Calculations on the Au<sub>Ga</sub> defect in 3C-gallium phosphide (charge -1, spin 1/2, about Cs symmetry, nucleus: P with 4 Ga at 2.36 to 2.38 Å, 3.85 Å from the atom with the most spin, mean of 2 alike) with PBEsol on HSE06 geometries yield a spin-up minus spin-down electron count in the atom's Voronoi cell of 0.034 electrons. Calculations on the F<sub>O</sub>–Zr<sub>Al</sub> pair in alpha-alumina (R-3c, rhombohedral) (charge -1, spin 1/2, about C1 symmetry, nucleus: Zr with 5 O at 2.06 to 2.37 Å and 1 F at 2.11 Å, part of the defect and with the most spin) with DD-PBE0 on HSE06 geometries yield a spin-up minus spin-down electron count in the atom's Voronoi cell of 0.596 electrons. Calculations on an O atom (bonded to 1 In and 2 Ga; 3.39 Å from the defect) at interstitial H (charge +1; as a hydroxyl; nearest metals Ga at 2.5 Å, Ga at 2.6 Å, Ga at 2.6 Å, Zn at 2.7 Å and In at 2.8 Å) in amorphous oxide with a metal composition of In:Ga:Zn = 2:3:1 with HSE06 on r2SCAN geometries (remark: such values missed their lab check; a learned potential made the glass) yield a C_Q(¹⁷O) of 6.07 MHz. Calculations on the reaction Si-O + NH3 → Si-NH2 + H-O of one molecule with one Si-O bond in amorphous ZrSiO4 (at one 1.64 Å bond picked as typical, with the attacked Si bonded to 4 O, and the leaving O to 2 Si at an angle of 120° to the bond, in the product) with r2SCAN+rVV10 (remark: a learned potential made the glass; other bonds change too) yield a Bader effective charge of the Si being attacked of 3.21 e, a Bader charge on the leaving O atom of -1.46 e, an atoms-in-molecules (AIM) net charge of the molecule's nitrogen of -1.70 e and a net atomic charge of the transferred H from Bader analysis of 0.65 e. With harmonic transition-state theory on rev-vdW-DF2, we obtain for the reaction cyclo[CCHCHCHCH]* → CHCHCHCHC* on Al/Ru-terminated RuAl(110) (remark: this method missed its lab check on barriers) a 200 °C forward rate constant, log10(k/s⁻¹) of 8.1, a 300 °C forward rate constant, log10(k/s⁻¹) of 9.0, a 400 °C forward rate constant, log10(k/s⁻¹) of 9.6 and a log₁₀ of the backward rate constant k<sub>b</sub> (s⁻¹) at 300 °C of 4.6. With HSE06 ΔSCF on r2SCAN+rVV10 geometries, we obtain for a Cl atom (in ClHO2V; bonded to V) of the adsorbed product of the step O-VOCl2* + H2O → O-VOCl(OH)* + HCl (earlier: VOCl3 binds at O-H and loses Cl as HCl) on α-cristobalite SiO<sub>2</sub>(101) slab with single (Q3) silanols at a coverage of 4.9 nm⁻² (adsorbed at a surface density of 0.61 × 10¹⁴ per cm²) (remark: its lab check passed, but had no case like this; the product may have lower forms) an E<sub>B</sub>(Cl 2p3/2) (adsorbate-free surface E<sub>vac</sub> = 0, calibrated to one experimental line) of 205.18 eV. Calculations on a free-standing (0001) film of 4 cation layers cut from hexagonal (P-3m1) La2O3 (indexed on a 3.9 × 3.9 × 6.1 Å cell, 2×2 cell, with 5 HF taken up on each face per 53 Å² cell) with r2SCAN+rVV10 (remark: not checked against measurements; the film left that phase as it relaxed, and what it became depends on the search; the phase may yet survive in DFT; sensitive to the arrangement of H; the k-mesh can miss a band edge) yield an IP (average of both sides) of 5.63 eV, an EA (average of both surfaces) of 1.17 eV and a calculated E<sub>g</sub> (counting any surface states) of 4.46 eV. Calculations on the aqueous-phase HCl attack that cleaves the Sc–O bond of the Sc-silicate model cluster Sc(OH)<sub>2</sub>(H<sub>2</sub>O)-OSi(OH)<sub>3</sub> (explicit solvation by 3 extra waters, 1 molar etchant in preassociated form, bond from metal to entering group formed first) with ωB97M-V/C-PCM//B3LYP-D4 (remark: this method missed its lab check; includes the metal's uptake of water; the metal may hold too few waters; forms with a further bridge, which can be much lower, were left out) yield a free energy of the pre-reaction complex with respect to the isolated reactants at 25 °C of -118.7 kJ/mol, an activation free energy from the separated reactants to the first transition state (Sc–Cl bond formation) at 25 °C of -85.4 kJ/mol, a ΔG(INT1) at 25 °C relative to separated reactants (scissile bond intact, incoming non-water ligand coordinated to the metal) of -117.4 kJ/mol, a Gibbs free energy of TS2 (2 H transfers) relative to the separated reactants at 25 °C of -78.6 kJ/mol, a ΔG(separated reactants → Int2) at 25 °C, with the bond still intact and a new ligand other than water on the metal of -87.6 kJ/mol and a G(TS3, Sc-O breaking) − ΣG(isolated reactants) at 25 °C of -57.1 kJ/mol. Calculations on the aqueous cleavage of the Hf-O bond of Hf(OH)3-OHf(OH)3 (a cluster model of HfO2) by acid hydrolysis with H3O⁺ (6 further explicit waters, etchant at 1 mol/L, hydrolysis) with ωB97M-V/SMD//B3LYP-D4 (remark: this method missed its lab check; the metal has fewer neighbors than in many solids, so may react far more easily than its film; the metal may hold too few waters; ωB97M-V's barriers on metals are below measured ones; forms with a further bridge, which can be much lower, were left out) yield a gas-phase electronic component of the free-energy barrier at 25 °C of 146.7 kJ/mol, a continuum solvation contribution to the Gibbs energy of activation at 25 °C of -87.5 kJ/mol, a zero-point energy contribution to the Gibbs free energy of activation at 25 °C of 1.2 kJ/mol, a finite-temperature enthalpy correction to the Gibbs free energy barrier (without ZPVE) at 25 °C of -1.6 kJ/mol and a -TΔS term in the Gibbs free energy barrier at 25 °C of 3.6 kJ/mol. Calculations on a Ga atom (bonded to 4 O; 3.80 Å from the defect) at an O vacancy (charge 0; the missing O was bonded to 3 Ga; nearest metals Ga at 1.4 Å, Ga at 1.5 Å, Ga at 2.3 Å, Ga at 3.3 Å and Ga at 3.3 Å) in a-Ga<sub>2</sub>O<sub>3</sub> with r2SCAN meta-GGA (remark: such values missed their lab check; a learned potential made the glass) yield a C_Q(⁷¹Ga) of -17.8 MHz and an electric field gradient asymmetry parameter of 0.82. Calculations on a surface O atom (bonded to H and Zn, and to In of the adsorbate; 0.6 Å above the adsorbate-free surface's top heavy atom) beside the adsorbed product of the step O-H* + InCp → O-In* + CpH on hydroxylated wurtzite ZnO(0001), with 5.6 bridging OH per nm² (coverage 0.92 per nm²) with PBEsol ΔSCF on r2SCAN+rVV10 geometries (remark: its lab check passed, but had no case like this; the slab has an unscreened polarization field; the slab's own field lowers the top's lines by roughly 0.2 eV against the substrate's; the product may have lower forms) yield an E<sub>B</sub>(O 1s) (adsorbate-free surface E<sub>vac</sub> = 0, calibrated to one experimental line) of 534.58 eV and a XPS chemical shift of O 1s from the substrate component of 1.06 eV. Calculations on Ge–N bond cleavage in GeF<sub>3</sub>-NH<sub>2</sub> (a cluster model of an oxidized germanium nitride surface) by HCl in aqueous solution (3 extra explicit H2O, [preassociated etchant] = 1 M, associative mechanism) with PBE0-D3(BJ)/SMD//B3LYP-D4 (remark: this method missed its lab check; the change with temperature is unreliable) yield a log10 of the pseudo-first-order Eyring rate constant per bond in s⁻¹ at 80 °C and 1 mol/L preassociated etchant of 0.4. Calculations on cleavage through a sheet of Sb on Si sites in the (001) plane of MoSi2 (I4/mmm) (C11b structure, 2.44 Sb per nm² or 1 per 4 primitive cells of the plane, neutral cell, cut between atomic planes 1.33 Å apart, with Si outermost on both sides) with r2SCAN meta-GGA yield a cohesive stress at a rigid separation of 0.25 Å of 24.0 GPa, a cohesive stress at a rigid separation of 0.45 Å of 30.5 GPa, a cohesive stress at a rigid separation of 0.57 Å of 31.3 GPa, a cohesive stress at a rigid separation of 0.65 Å of 31.0 GPa, a cohesive stress at a rigid separation of 0.9 Å of 27.0 GPa and a cohesive stress at a rigid separation of 1.4 Å of 13.8 GPa. With HSE06 (relaxed in HSE06), we obtain for fluorine interstitial defect in a-Ga-Zn-O, Ga/Zn = 1/2 (site-averaged, Fermi level at the conduction band minimum (n-type limit), ½F<sub>2</sub> reference) (remark: a learned potential made the glass; not checked against measurements) a formation energy of the defect in the -1 charge state of -3.59 eV. With G0W0@ωB97X-D3(BJ)//ωB97X-D3(BJ), we obtain for gaseous MoH2F4 (name: tetrafluorodihydridomolybdenum) (remark: not checked against measurements) an ionization energy of occupied level 13, counted from the highest, degenerate levels grouped of 36.9 eV. Calculations on Co (cobalt) (P6<sub>3</sub>/mmc, hexagonal) (uniaxial deformation normal to the (11-20) planes, Poisson effect suppressed) with r2SCAN meta-GGA (remark: not checked against measurements; the functionals may not fail in the same way; this functional wrongly puts hcp cobalt above fcc, which may make its peak early; in PBEsol an instability sets in before the peak; the crystal gives way abruptly) yield a σ<sub>ideal</sub> (uniaxial strain, first true-stress peak) of 10.6 GPa and an engineering strain at the peak of the tensile stress–strain curve of 4.5 %. Calculations on V_O with added H near the a-Hf<sub>0.5</sub>Zr<sub>0.5</sub>O<sub>2</sub>/a-SiO<sub>2</sub> interface (1.2 Å from interface 1 on the amorphous Hf<sub>0.5</sub>Zr<sub>0.5</sub>O<sub>2</sub> side) with r2SCAN meta-GGA (remark: one site in one model; not checked against measurements) yield a H binding energy relative to interstitial H 4.5 Å into a-Hf<sub>0.5</sub>Zr<sub>0.5</sub>O<sub>2</sub>, positive if bound, E<sub>F</sub> at the CBM of a-Hf<sub>0.5</sub>Zr<sub>0.5</sub>O<sub>2</sub> of -0.60 eV. Calculations on In on Ga's site next to Mn on Ga's site in wurtzite GaN (P63mc) (charge -1, spin 5/2, about Cs symmetry, nucleus: N with 2 Ga at 1.88 to 1.89 Å, 1 Mn at 2.06 Å and 1 In at 2.08 Å, 2.06 Å from the atom with the most spin) with PBEsol on HSE06 geometries yield a ¹⁴N isotropic hyperfine coupling constant of 1.69 MHz, a ¹⁴N anisotropic hyperfine constant b (A∥ = a + 2b) of 0.39 MHz, a C<sub>Q</sub>(¹⁴N) of -1.23 MHz and a spin-up minus spin-down electron count in the atom's Voronoi cell of 0.100 electrons. With RPBE, we obtain for a single W adatom on Ru(1 ML, pseudomorphic)/Ta(110) (remark: the same calculation in r2SCAN+rVV10 missed its lab check on metal adatoms; a lower site may have been missed; the adatom is metastable, as it's lower once it enters or rearranges the surface; the adatom is partly embedded, or the surface buckles under it; the clean slab's structure differs between functionals; the added element's arrangement is assumed) an adatom binding energy relative to the free atom (negative = bound) of -6.596 eV. With RPBE//r2SCAN+rVV10, we obtain for the reaction PH3(g) → PH2* + H* (dissociative adsorption; PH2 goes to the N atom and H to the In atom) at two bonded surface atoms (bare In and bare N) on clean InN(10-10) (1.61 nm² cell) (remark: r2SCAN+rVV10 missed its lab check on barriers) a forward reaction barrier from the adsorbed state of 0.81 eV, a relative energy of the transition state (zero = separated reactants) of 0.19 eV and an activation energy of the reverse reaction of 1.60 eV. With HSE06 hybrid DFT, we obtain for the In<sub>Zr</sub> defect in monoclinic zirconia (P2<sub>1</sub>/c, monoclinic) a nearest-neighbour distance d<sub>NN</sub> of In (neighbour: O), charge +1 of 2.10 Å and an off-center distance of the In dopant, charge state +1 of 0.22 Å. With r2SCAN meta-GGA, we obtain for a Ga atom (bonded to 4 O at 1.81 to 1.89 Å) (the higher in coupling of 2 such) in amorphous In-Ga oxide (In:Ga = 1:5) (defect-free, quenched sample 4) (remark: such values missed their lab check; a learned potential made the glass) a C_Q(⁷¹Ga) of 18.4 MHz and an electric field gradient asymmetry parameter of 0.82. Calculations on the bond-breaking step Ir(CH<sub>2</sub>CHCH<sub>2</sub>)<sub>3</sub>* → Ir(CH<sub>2</sub>CHCH<sub>2</sub>)<sub>2</sub>(CH<sub>2</sub>CHCH)* + H* on oxygen-precovered iridium (111), 7.4 O nm⁻² (lateral cell area: 1.61 nm²) with optB88-vdW//rev-vdW-DF2 (remark: the same calculation in rev-vdW-DF2 missed its lab check on clean surfaces' barriers; the barrier may be too low, as DFT didn't follow the whole path; any barrier to entering the layer is left out) yield a transition-state energy relative to the gas-phase reactant of -0.47 eV. With r2SCAN ΔSCF on r2SCAN+rVV10 geometries, we obtain for a C atom (bonded to 3 H and C; one of 2 alike) of intact adsorbed iPrOH on p(2×2) asymmetric-dimer reconstruction of clean Ge(100) (adsorbed at a surface density of 0.78 × 10¹⁴ per cm²) (remark: not checked against measurements) a C 1s core-level shift (CLS) relative to C bonded to 3 H and C in gas-phase iPrOH, averaged over 2 such atoms of -0.82 eV, an initial-state part of the C 1s shift (relative to C bonded to 3 H and C in gaseous iPrOH, a mean over 2 such atoms) of 0.95 eV and a final-state (screening) part of the C 1s shift (relative to C bonded to 3 H and C in gaseous iPrOH, a mean over 2 such atoms) of -1.77 eV. With optB88-vdW on rev-vdW-DF2 geometries, we obtain for an ordered monolayer of the thiol C4H10S (R-SH → RS* + ½ H2, R = butyl) on theta-TaN(0001) terminated by Ta (molecular coverage 4.48 nm⁻², 1 per periodic cell) (remark: not checked against measurements; the uncoated surface has a lower, rebuilt form) a per-molecule reaction energy ΔE<sub>r</sub> (from the uncoated surface and gaseous reactant, ΔE<sub>r</sub> < 0 favorable) of -3.26 eV. With HISS, we obtain for an O vacancy with added H near the interface of amorphous Al2O3 on amorphous In3GaZn2O8 (1.3 Å into the amorphous Al2O3 from interface 1) (remark: one site in one model; the defect moves or rebonds away from this site; a lower state of another sort isn't counted; a lower structure may be missing; the passivant doesn't stay bonded at the defect; includes a wider rearrangement of the stack; not checked against measurements) a binding energy E<sub>b</sub> referenced to an isolated H atom, positive for a bound state, for the Fermi level at the valence band maximum of amorphous In<sub>3</sub>GaZn<sub>2</sub>O<sub>8</sub> of 6.06 eV, a binding energy E<sub>b</sub> referenced to an isolated H atom, positive for a bound state, for the Fermi level at the middle of the amorphous In<sub>3</sub>GaZn<sub>2</sub>O<sub>8</sub> band gap of 4.47 eV and a binding energy E<sub>b</sub> referenced to an isolated H atom, positive for a bound state, for the Fermi level at the conduction band minimum of amorphous In<sub>3</sub>GaZn<sub>2</sub>O<sub>8</sub> of 2.87 eV. With harmonic transition-state theory on RPBE//rev-vdW-DF2, we obtain for the reaction Ru(Me-amd)2(CO)2* → Ru(Me-amd)2(CO)* + CO* on Ru(10-15) precovered with 11.8 H per nm² (1.69 nm² cell, Me-amd: N,N'-dimethylacetamidinate) (remark: an adsorbed state may be short-lived; DFT didn't follow the whole path; may be too fast, as any rise to the separated fragments isn't counted) a 200 °C forward rate constant, log10(k/s⁻¹) of 8.6, a 300 °C forward rate constant, log10(k/s⁻¹) of 9.4 and a 400 °C forward rate constant, log10(k/s⁻¹) of 10.0. With PBEsol ΔSCF on r2SCAN+rVV10 geometries, we obtain for a C atom (bonded to 2 H and 2 C; one of 2 alike) of intact adsorbed Ru(EtCp)2 on clean Pd(111) (adsorbed at a surface density of 0.95 × 10¹⁴ per cm²) (remark: its lab check passed, but had no case like this; partly dissociated, with a bond stretched by over 18%) a BE(C 1s) relative to the Fermi edge with single-line experimental calibration of 284.51 eV. With harmonic transition-state theory on RPBE//rev-vdW-DF2, we obtain for the C<sub>2</sub>H<sub>2</sub>* → 2CH* step on Si-terminated Mo<sub>3</sub>Si(110) + 17.7 Si/nm² (lateral cell area: 1.35 nm²) (remark: the surface itself rearranges; an adsorbed state may be short-lived; the search may have missed a lower arrangement of the layer; the barrier may be too low, as DFT didn't follow the whole path) a base-10 logarithm of the per-site reverse rate constant in s⁻¹ at 300 °C and unit coverages of -3.7. With PBEsol on r2SCAN geometries, we obtain for Ga substituted at the W position in non-crystalline W<sub>2</sub>C (averaged over sites) (remark: not checked against measurements; a learned potential made the glass; only 1 site gave a value; sites were chosen for an easy hop of the host's atom) a dopant–vacancy pair binding energy, adjacent W vacancy, positive if attractive of -1.17 eV, a jump barrier into an adjacent tungsten vacancy of 0.66 eV and a ΔE<sub>a</sub> vs W self-diffusion, vacancy hop (barrier difference − binding) of 0.87 eV. Calculations on Si-O bond scission in Si(CH<sub>3</sub>)<sub>2</sub>(OH)-OSiH<sub>3</sub> (low-k SiCOH cluster model) by aqueous HF<sub>2</sub>⁻ in the presence of NH<sub>4</sub>⁺ (3 extra explicit H2O, [preassociated etchant] = 1 M, associative mechanism) with r2SCAN-D4/SMD//B3LYP-D4 (remark: this method missed its lab check) yield an effective activation Gibbs energy at 25 °C (maximum rise above the lowest preceding minimum, reactants included) of 69.8 kJ/mol and a log10 of the pseudo-first-order Eyring rate constant per bond in s⁻¹ at 25 °C and 1 mol/L preassociated etchant of 0.6. Calculations on zinc and zirconium co-doped GaN, hexagonal BN-like polymorph with planarity enforced, 8.33% and 8.33% of cation sites respectively (Ga<sub>40</sub>Zn<sub>4</sub>Zr<sub>4</sub>N<sub>48</sub> SQS supercell, one configuration, coherent with wurtzite (0001) at -2% biaxial strain) with r2SCAN+rVV10 yield a cell volume normalised by the number of cation sites of 22.68 Å^3, a c/a ratio of 1.661 and a mean biaxial stress (tension positive) of -27.4 GPa.